First-principles data

| crystal | symmetry | case | functional | remark | result |
|---|---|---|---|---|---|
| ordered Hf2.5Zr0.5CP | Amm2 | - | PBEsol | - | mean density of states in a window of roughly ±0.2 eV centred on E_F 0.340 states/eV per atom |
| ordered Mg0.2Hg0.8Se0.4Te0.6 | C2/m | - | PBEsol | - | mean density of states in a window of roughly ±0.2 eV centred on E_F 0.446 states/eV per atom |
| W8Pt | I4/mmm | at p = 12 GPa | LAK | - | mean density of states in a window of roughly ±0.2 eV centred on E_F 0.672 states/eV per atom |
| BaSrMgLaTe4 | P2/m | - | HSE06 | - | mean density of states in a window of roughly ±0.2 eV centred on E_F 0.338 states/eV per atom; G_Hill 21.51 GPa; Hill-averaged Young's modulus 54.94 GPa; Voigt-Reuss-Hill Poisson ratio ν_VRH 0.277; speed of sound (longitudinal, polycrystalline) 3.604 km/s; polycrystalline transverse sound velocity 2.001 km/s |
| Cr3Au5 | Cmmm | at p = 2 GPa | PBEsol | not the ground state | mean density of states in a window of roughly ±0.2 eV centred on E_F 0.821 states/eV per atom; spin polarisation in the vicinity of the Fermi level 43.45 %; largest on-site spin moment 3.647 Bohr magnetons |
| Ba4RhAg3 | R-3m | - | LAK | - | mean density of states in a window of roughly ±0.2 eV centred on E_F 0.566 states/eV per atom |
| U2Zr | P6/mmm | - | optB88-vdW | - | mean density of states in a window of roughly ±0.2 eV centred on E_F 2.173 states/eV per atom; mean magnitude of the group velocity on the Fermi surface 1.871 10⁵ m/s |
| Ta2Se3 | P2_1/m | ε_biax = +3% in the (001) plane, all other strains zero | OFR2 | - | mean density of states in a window of roughly ±0.2 eV centred on E_F 0.453 states/eV per atom |
| Hf4CdGaN2 | P-6m2 | - | mBEEF | - | mean density of states in a window of roughly ±0.2 eV centred on E_F 0.317 states/eV per atom |
| Sc2CoAs | Amm2 | (010) in-plane biaxial strain of +1.2% | WC | - | mean density of states in a window of roughly ±0.2 eV centred on E_F 0.653 states/eV per atom; mean magnitude of the group velocity on the Fermi surface 1.989 10⁵ m/s |
| GaPbBi2 | Fm-3m | at the lattice parameters of GaSnBi2 | AM05 | doubtful | mean density of states in a window of roughly ±0.2 eV centred on E_F 0.629 states/eV per atom; mean magnitude of the group velocity on the Fermi surface 9.596 10⁵ m/s |
| Mn2CoAuSb2 | P-4m2 | - | PBEsol+SOC | - | mean density of states in a window of roughly ±0.2 eV centred on E_F 0.305 states/eV per atom; largest on-site spin moment 3.644 Bohr magnetons; maximum on-site orbital magnetic moment (absolute value) 0.026 Bohr magnetons |
| Rh8Cu | I4/mmm | - | GAM | - | mean density of states in a window of roughly ±0.2 eV centred on E_F 1.866 states/eV per atom |
| WC | P4/nmm | - | MN15-L | - | mean density of states in a window of roughly ±0.2 eV centred on E_F 0.463 states/eV per atom; mean magnitude of the group velocity on the Fermi surface 7.422 10⁵ m/s |
| ordered SrIn0.75Al0.25 | Pmm2 | - | SCAN | - | mean density of states in a window of roughly ±0.2 eV centred on E_F 0.553 states/eV per atom |
| Pt5Ni3 | I-4m2 | - | PBEsol | - | mean density of states in a window of roughly ±0.2 eV centred on E_F 1.650 states/eV per atom; spin polarisation in the vicinity of the Fermi level -38.83 %; largest on-site spin moment 0.678 Bohr magnetons |
| ordered Mo0.5W0.5C | P-6m2 | - | v2-sregTM | - | mean density of states in a window of roughly ±0.2 eV centred on E_F 0.181 states/eV per atom; mean magnitude of the group velocity on the Fermi surface 5.105 10⁵ m/s |
| Cu | Im-3m | - | LDA | - | mean density of states in a window of roughly ±0.2 eV centred on E_F 0.298 states/eV per atom; mean magnitude of the group velocity on the Fermi surface 11.08 10⁵ m/s; E − E_fcc 35.93 meV/atom |
| TiNi5As | P4/mmm | - | HSE06 | - | mean density of states in a window of roughly ±0.2 eV centred on E_F 0.258 states/eV per atom |
| YNiPb2 | Cmcm | - | SG4 | - | mean density of states in a window of roughly ±0.2 eV centred on E_F 0.483 states/eV per atom |
| Ni2Cu2In5Bi | P3m1 | at the lattice parameters of Ni2Ag2In5Bi | r2SCAN+rVV10 | - | mean density of states in a window of roughly ±0.2 eV centred on E_F 0.454 states/eV per atom |
| CrFeH | Pmma | - | r2SCAN | - | mean density of states in a window of roughly ±0.2 eV centred on E_F 0.727 states/eV per atom |
| CaMgAl4 | F-43m | - | HSE12s | - | mean density of states in a window of roughly ±0.2 eV centred on E_F 0.444 states/eV per atom |
| B2 IrAl | Pm-3m | (111) in-plane biaxial strain of +1.5% | SCAN+rVV10 | doubtful | mean density of states in a window of roughly ±0.2 eV centred on E_F 0.256 states/eV per atom; mean magnitude of the group velocity on the Fermi surface 4.226 10⁵ m/s |